Simulation summary

When MnCrTi(PO4)3 (space group No. 161) is calculated with r2SCAN+U, the V/N is 12.2 Å³ per atom.
Measurements on NbSi2 (P6222) find a density of 5.45 g/cm³ (pycnometric, pycnometry). When hexagonal niobium disilicide is calculated with DFT (r2SCAN), the theoretical density is 5.67 g/cm^3, the energy above the convex hull of competing phases is -124 meV per atom, the E_coh is 5.78 eV/atom and the DOS at E_F is 0.34 per eV per atom.
We ran DFT (r2SCAN) on a K2CuBr3(013) slab (space group No. 62) and found that its surface formation energy is 0.14 J m⁻².
When the (021) surface of Cd2P2O7 (space group P-1) is calculated with r2SCAN+rVV10 (remark: perhaps lowered by a distortion), the surface formation energy is 0.72 J m⁻².
We ran hybrid DFT (HSE06) on Ga2TeSe2 (space group No. 9) and found that its calculated electronic band gap is 1.17 eV.
When Cd3Ga2Te6 (space group No. 5) is calculated with hybrid DFT (HSE06), the net magnetic moment μ is 0.00 μB/atom.
When the (110) surface of Sr2ZrO4 (space group P42/ncm) is calculated with DFT (r2SCAN), the surface formation energy is 1.08 J m⁻².
When LaCoN3 (space group No. 12) is calculated with AMSET without the carriers' screening of phonons (r2SCAN's bands fitted to HSE06's, with spin-orbit coupling), the n-type carrier mobility at 900 K computed with AMSET is 4 cm²/Vs, the AMSET-calculated power factor (PF) at 900 K, maximised over electron concentration is 11.4 μW/(cm K²), the Seebeck coefficient calculated with AMSET at 900 K and an electron concentration of 10¹⁹ cm⁻³ is -541 μV/K, the peak n-type ZT at 900 K with an assumed lattice thermal conductivity is 0.78, the AMSET-calculated n-type mobility at 900 K along the axis with the second-highest mobility is 4 cm²/Vs and the 1/τ_POP (electrons, pure crystal, 900 K) is 321.1 per ps.